DFT results

interstitial In near the interface of amorphous Al2O3 on amorphous InGa3Zn2O8, 1.7 Å into the amorphous InGa3Zn2O8 from interface 1, bonded to 5 O at charge +3, bonded to 3 O + 1 Zn at charge +1 by DFT (r2SCAN) (remark: one site in one model; one charge is only metastable; the glass itself may hold the carrier; includes a wider rearrangement of the stack; not converged with the cell's size; the same calculation in HSE06 missed its lab check) => (+3/+2) charge transition level above the VBM of amorphous InGa$_3$Zn$_2$O$_8$ 2.64 eV, (+3/+1) charge transition level above the VBM of amorphous InGa$_3$Zn$_2$O$_8$ 2.01 eV